Formula & Method & Remark & Reaction enthalpy at 298 K [kJ/mol] \\
\hline
Nb(CH$_3$)$_3$Cl + HCl abstraction channel of the gas-phase H + Nb(CH$_3$)$_3$Cl$_2$ reaction & PBE0-D3(BJ)//ωB97X-D3(BJ) & the same calculation in ωB97M-V missed its lab check on transition metals' reaction enthalpies & -50.9 \\